Simulation summary

1. monoclinic HfO2 in P21/c, Si on Hf's site next to Ta on Hf's site, charge 0, C1 symmetry: r2SCAN average distance between the defect Si atom and 3 neighboring O atoms 1.679 Å, total magnetic moment (spin contribution) 1 Bohr magnetons